Simulation summary

At the HSE06-D3(BJ)//r²SCAN+rVV10 level, H2O adsorbed on a full inhibitor layer of 3-hexyne (bound by hexyne + H* → C6H11*; 3.0 per nm²) on hydroxylated (1̄11) surface of monoclinic ZrO₂, with 4.5 bridging OH groups per nm² (slab cell with a surface area of 1.33 nm²) (remark: r2SCAN+rVV10 missed its lab check on layers' densities and losses) shows a molecular adsorption energy (negative if bound) of -1.19 eV.
At the transition-state theory on optB88-vdW//r²SCAN+rVV10 level, the reaction MoOF3* + H2 → MoHOF2* + HF on amorphous SiO₂ with 4.1 OH per square nanometre, following O-H* + MoOF₄ → O-MoOF₃* + HF (1.45 nm² slab cell, gas phase at 10 Pa) (remark: not checked against measurements; one patch of a glass that a learned potential made; the slab has a lower form) shows a log10 of the net rate per site in s⁻¹, ignoring competing reactions (150 °C) of -18.2, a log10 of the net rate per site in s⁻¹, ignoring competing reactions (250 °C) of -14.3, a log10 of the net rate per site in s⁻¹, ignoring competing reactions (350 °C) of -11.6 and a log10 of the net rate per site in s⁻¹, ignoring competing reactions (450 °C) of -9.7.
At the RPBE//rev-vdW-DF2 level, cyclo[C(CHCH2)CHCHCHCHCH] adsorbed on Mo(321) (remark: the same calculation in rev-vdW-DF2 missed its lab check) shows an adsorption energy (negative if bound) of -1.91 eV and a formation energy (against CH4(g) and H2(g)) of 7.90 eV.
According to r²SCAN with semicore states, an O atom (bonded to 2 In and 1 Ga at 1.86 to 2.18 Å) in a-InGaZnO₄ obtained at a quenching rate of 270 K ps⁻¹ (pristine, quenched model 7) (remark: such values missed their lab check; a learned potential made the glass; the sign means little, as η is near 1) has a quadrupole coupling C_Q of ¹⁷O of 4.42 MHz.
According to rev-vdW-DF2 with spin-orbit coupling, a 5-layer stack of MoS2 in AbA BaB AcA CbC BcB stacking (sites lettered from the bottom, anions in capitals) (remark: not checked against measurements) has a conduction band minimum relative to the vacuum above (at 0.53 of the way from Γ to K) of -4.687 eV, a share of the conduction band minimum on layer 1 from the bottom of 19 %, a share of the conduction band minimum on layer 2 from the bottom of 46 %, a share of the conduction band minimum on layer 3 from the bottom of 25 %, a share of the conduction band minimum on layer 4 from the bottom of 8 % and a share of the conduction band minimum on layer 5 from the bottom of 2 %.
According to r²SCAN with semicore states, an O atom (bonded to 2 In and 2 Zn at 1.98 to 2.26 Å) in amorphous mixed oxide of indium, gallium and zinc in the atomic proportions 3:1:2 (pristine, quenched model 6) (remark: such values missed their lab check; a learned potential made the glass) has a quadrupole coupling C_Q of ¹⁷O of -1.79 MHz.
At the r²SCAN-D4//ωB97X-D3(BJ) level, the gas-phase ion-pair formation e⁻ + MoCpF → MoF⁺ + Cp⁻ + e⁻ (remark: not checked against measurements) shows a thermochemical threshold energy at 0 K of 10.32 eV.
At the RPBE//r²SCAN+rVV10 level, the reaction Zn* + TMEDA(g) → Zn(TMEDA)* (TMEDA = tetramethylethylenediamine) at a top Zn atom (originally bonded to 5 F) on (110) ZnF₂ surface (A = 1.65 nm² per surface cell) (remark: not checked against measurements) shows a reaction energy of the ligand's uptake of -0.29 eV.
At the DD-RSH-CAM level, Cl on the Sb site in cubic aluminium antimonide (remark: spin-orbit coupling matters here, and is left out) shows a transition level above valence band (+2/0) of 0.72 eV and a transition level below conduction band (+2/0) of 1.07 eV.
At the PBEsol ΔSCF on r²SCAN+rVV10 geometries level, a surface Ir atom (bonded to O and 9 Ir, and to Mg of the adsorbate; 1.3 Å below the adsorbate-free surface's top heavy atom) beside intact adsorbed MgCp2 on Ir(111), with a quarter layer of O in fcc hollows (2×2) (coverage 0.98 per nm²) (remark: its lab check passed, but had no case like this; partly dissociated, with a bond stretched by over 18%) shows a core-level Ir 4f7/2 binding energy (from the Fermi level, calibrated to one measured line) of 60.64 eV and a core-level Ir 4f7/2 binding-energy shift (relative to the substrate's own line) of -0.17 eV.
At the r²SCAN+rVV10 level, Sr-doped polar orthorhombic HfO₂ (Pca2₁) with Sr on 3.12% of cation sites and charge-compensating vacancies on 1.56% of O sites (-3% biaxially strained (001) film, disorder represented by a single Hf₃₁SrO₆₃ SQS, concerted polarization flip via Pbcm as the oxygens pass between cations from one side of their plane to the other) shows a volume per cation site (at the transition state) of 32.03 Å³ and a calculated band gap (at the transition state) of 3.88 eV.
According to TASK on r²SCAN geometries, ZnO:Zr (P6₃mc) with [Zr] = 5.9×10²⁰ cm⁻³ (1.39% of Zn sites) (periodic dopants in the neutral charge state, lattice vectors of the r2SCAN-relaxed undoped host, spin-orbit effects omitted) (remark: not checked against measurements) has a number of free electrons per dopant of 2.
At the scalar-relativistic LDA level, the isolated neutral Li–Ba diatomic system (pair energy minus the sum of the isolated-atom energies, lowest state found) (remark: not checked against measurements) shows an interaction energy (0.8 Å apart) of 96.89 eV, an interaction energy (0.9 Å apart) of 65.62 eV, an interaction energy (1 Å apart) of 45.84 eV, an interaction energy (1.1 Å apart) of 32.46 eV, an interaction energy (1.2 Å apart) of 23.01 eV and an interaction energy (1.3 Å apart) of 16.25 eV.
According to r²SCAN, Rh-for-Ti substitution in amorphous TiSi (site-averaged) (remark: not checked against measurements; a learned potential made the glass) has a substitution energy (against bulk Rh and bulk Ti) of -0.10 eV.
At the HISS level, the N dopant at the O site of amorphous Ga-Zn-O with cation ratio Ga:Zn = 1:5 (for EF at the conduction band minimum and ½N₂ and ½O₂ reservoirs, at the oxygen site formerly bound to gallium at 1.82 and 1.84 Å and zinc at 1.98 Å) (remark: a learned potential made the glass; not checked against measurements, and a related check on crystals missed; one site in one model) shows a formation energy (charge +1) of 7.83 eV and a formation energy (charge -1) of 3.31 eV.
According to r²SCAN+rVV10, the band of the bend of SiH bonded to Ge and two Si (4 modes per cell) at the reacting site before the step H* + H* → H2(g) (at two bonded surface atoms (Si-H and Ge-H)) on Si(110) with an adlayer of H (A_cell = 1.3 nm²) (remark: not checked against measurements; this method's intensities are noisy on Si and Ge, and weak ones by twofold or more) has an infrared intensity (per cell, field normal to the surface) of 2.8 km/mol.
According to r²SCAN, B4-type AlN with 33.3% of its cation sites occupied by Sc, columnar dopant ordering along the c axis (stress-free Al₃₂Sc₁₆N₄₈ supercell, lowest-barrier unconstrained polarization reversal pathway found in 48 f.u.) (remark: not checked against measurements) has a switching barrier of 74.6 meV per formula unit.
According to LC-ωPBE-D3(BJ)/SMD//B3LYP-D4, Si-Ge bond breaking by H2O in the water-solvated SiH(GeH₃)₂-GeH₃ cluster model of SiGe (pure water, 3 explicit water molecules added, via the associative pathway) (remark: this method missed its lab check; ωB97M-V's barriers for Ge and SiGe are far above those from measured etch rates) has a Gibbs energy barrier at 25 °C (largest rise from the reactants or any minimum reached first) of 133.0 kJ/mol and a log10 of the Eyring rate per bond in s⁻¹ (25 °C, in pure water) of -10.5.
At the DD-r²SCAN level, Si on La's site next to interstitial H in hexagonal La2O3 [P-3m1] (in its lowest form at each charge) (remark: not checked against measurements) shows a relaxation volume (charge +2, Fermi level at the valence band top) of 1.3 Å³, a relaxation volume (charge +2, Fermi level at the conduction band bottom) of 2.3 Å³, a slope of the formation energy with tensile biaxial strain in the (001) plane (charge +2, Fermi level at the valence band top) of 263 meV/%, a slope of the formation energy with tensile strain under uniaxial stress along [100] (charge +2, Fermi level at the valence band top, minimum over orientations) of 6 meV/% and a slope of the formation energy with tensile strain under uniaxial stress along [100] (charge +2, Fermi level at the valence band top, maximum over orientations) of 73 meV/%.
According to PBEsol ΔSCF on r²SCAN geometries, F on the O site adjacent to Si on the Hf site in monoclinic hafnium dioxide [P2₁/c] (charge -1, on the O site with 4 Hf at 2.14 to 2.25 Å, atom: Hf with 6 O at 2.00 to 2.20 Å and 1 F at 2.17 Å, 2.2 Å from the defect) (remark: such values missed their lab check, which had only other elements; the frozen core may make Hf's shifts 10 to 20% too large; less sure, as charge may have moved towards the hole) has a core-level Hf 4f binding-energy shift (relative to the perfect crystal) of -0.26 eV.
At the r²SCAN-D4/SMD//B3LYP-D4 level, splitting of Si(OSiH₃)₂(OH)–CH₃ (a cluster mimicking low-k organosilica) at the Si–C bond by HF₂⁻ under aqueous conditions (3 extra explicit H2O, [etchant] = 1 M, associative pathway) (remark: this method missed its lab check) shows a Gibbs energy of the reactant complex relative to the separated reactants (25 °C) of 19.2 kJ/mol, a Gibbs energy of the first transition state relative to the separated reactants (Si-F forms and H transfer, 25 °C) of 81.7 kJ/mol, a Gibbs energy of the intermediate relative to the separated reactants (adduct, 25 °C) of 49.6 kJ/mol, a Gibbs energy of the second transition state relative to the separated reactants (Si-C breaks and H transfer, 25 °C) of 144.9 kJ/mol and a Gibbs energy of the product complex relative to the separated reactants (25 °C) of -83.4 kJ/mol.
According to r²SCAN-D4//ωB97X-D3(BJ), gaseous TiCp (name: (cyclopentadienyl)titanium) (remark: not checked against measurements; a ground state's spin is unsure; an electronic state is unsure) has a vertical electron affinity of 0.42 eV, an adiabatic electron affinity of 0.38 eV and an anion vertical detachment energy of 0.43 eV.
According to r²SCAN, TiSi2-type titanium digermanide (a < b < c) (remark: not checked against measurements) has a ballistic conductance per area (across the (001) plane) of 0.474 ×10¹⁵ S/m², a ballistic conductance per area (across the (100) plane) of 0.574 ×10¹⁵ S/m², a ballistic conductance per area (across the (010) plane) of 0.496 ×10¹⁵ S/m², a ballistic conductance per area (across the (110) plane) of 0.554 ×10¹⁵ S/m², a ballistic conductance per area (across the (101) plane) of 0.543 ×10¹⁵ S/m² and a ballistic conductance per area (across the (011) plane) of 0.526 ×10¹⁵ S/m².
At the transition-state theory on HSE06-D3(BJ)//r²SCAN+rVV10 level, the reaction O-[C6H11]* + HfCl4 → O-HfCl3* + [C6H11]Cl at a full inhibitor layer of 3-hexyne (bound by hexyne + H* → C6H11*; 2.7 per nm²), less one molecule per cell, on a-MoO₃ surface (4.1 OH nm⁻²) representing the native oxide of molybdenum (1.46 nm² slab cell, gas phase at 10 Pa) (remark: not checked against measurements; a structure isn't fully relaxed; from a constrained structure, not a true saddle; one patch of a glass that a learned potential made; with estimated vibrations) shows a log10 of the rate constant of the reaction from the adsorbed state in s⁻¹ (250 °C) of -8.5.